Simulation summary

crystal  space group  case  method  remark  result  lab value
Ca3PdZn8 intermetallic  No. 12  (100) surface, 13.1 Å slab  DFT (r2SCAN)  -  work function 3.3 eV  -
Li2ThBr6  P-31m  sheet, 1 layer  r2SCAN+rVV10+SOC  -  calculated band gap 4.4 eV  -
tantalum ruthenium silicide TaRu5Si4  No. 123  (110) surface, 6.2 Å slab  SOGGA  doubtful: it includes the strain energy of another functional's geometry  surface energy 2.5 J/m²  -
AuCu3-type YTl3  No. 221  -  sX-LDA  -  calculated band gap 0.0 eV  band gap = 0 eV (L1_2, a metal, no gap)
scandium aluminum tantalum oxide ScAlTa2O8  No. 65  -  hybrid DFT (HSE06)  -  calculated smallest direct gap 4.006 eV  -
zirconium titanium gallium carbide Zr2TiGaC  No. 63  -  TM  doubtful: it includes the strain energy of another functional's geometry  energy of mixing from Ti3GaC and Zr3GaC in the Cmcm structure 46.51 meV/atom  -
Cu2HgSiTeS3  No. 8  -  AM05  doubtful: it includes the strain energy of another functional's geometry  energy of formation -0.3 eV per atom  -
TiCuGeSi  No. 129  (101) surface, 10.0 Å slab  DFT (LDA)  -  density of states within about 0.2 eV of the Fermi level 0.658 states/eV per atom  -
Ti2W5C3N4  No. 156  substitutional P impurity at the N site (site 2 of 4), 25% P doping  hybrid DFT (HSE06)  -  density of states within about 0.4 eV of the Fermi level 0.275 states/eV per atom  -
calcium lanthanum nitride Ca5LaN4  No. 12  (100) surface, 15.2 Å slab  DFT (LDA)  -  density of states within about 0.2 eV of the Fermi level 0.347 states/eV per atom  -
Mn2Ge  P63/mmc  Pt substituting for Mn (11-fold site), 1 in 24  r2SCAN+rVV10  doubtful: it includes the strain energy of another functional's geometry  substitution energy -0.3 eV  -
LT-TiPtGe  -  substitutional vanadium impurity at the Ti site, 1 out of 8  DFT (r2SCAN)  -  net spin moment of the cell 1 μB; largest spin moment on one atom 1.507 μB  -
MgFe2 intermetallic  No. 194  -  DFT-PBEsol  without LO-TO splitting  top optical phonon 327 cm⁻¹  -
Mg2YPt9  P4/mmm  Sn substituting for Mg, 1 in 4  DFT (r2SCAN)  -  density of states within about 0.4 eV of the Fermi level 0.669 states/eV per atom  -
A15 Nb3Ge  No. 223  substitutional Rh impurity at the Ge site, 12.5% Rh doping  DFT (r2SCAN)  -  lattice constant a 5.146 Å; mean distance from the doped site to its 12 nearest neighbours 2.891 Å; change in volume per atom -0.101 %  -
SrHN  No. 63  (001) surface, 10.8 Å slab  hybrid DFT (HSE06)  -  ionization potential 3.3 eV  -
yttrium nickel germanide YNi4Ge  No. 65  -  DFT (r2SCAN)  -  density of states within about 0.4 eV of the Fermi level 0.645 states/eV per atom  -
ordered In0.25Al0.75As0.5Sb0.5  No. 35  -  SevenNet-l3i5 (machine-learned potential)  -  shear modulus (Hill average) 21.57 GPa; Young's modulus (Hill average) 57.24 GPa; Poisson's ratio (Hill average) 0.327; Vickers hardness (empirical estimate) 3.257 GPa  -
AgAuN2O6  No. 3  -  hybrid DFT (HSE06)  -  mean distance from Ag to its 6 nearest neighbours 2.579 Å; mean distance from Au to its 6 nearest neighbours 2.637 Å  -
Mg3HfAu4 intermetallic  No. 123  substitutional Li impurity at the Mg site (site 1 of 2), 1 out of 12  DFT (r2SCAN)  -  density of states within about 0.4 eV of the Fermi level 0.440 states/eV per atom  -
yttrium tungsten nitride YWN3  No. 40  (010) surface, 21.7 Å slab  HSE12  -  electron affinity 2.9 eV  -
titanium rhodium silicide Ti2RhSi2  No. 127  (100) surface, 6.1 Å slab  vdW-DF3-opt1  doubtful: it includes the strain energy of another functional's geometry  surface energy 2.5 J/m²  -
calcium silver gallium sulfide CaAg2GaS4  No. 121  substitutional O impurity at the S site, 1 out of 16  DFT-PBEsol  -  substitution energy -1.1 eV  -
Sc5ZrRh4 intermetallic  No. 123  (110) surface, 4.5 Å slab  hybrid DFT (HSE06)  doubtful: it includes the strain energy of another functional's geometry  surface energy 1.5 J/m²  -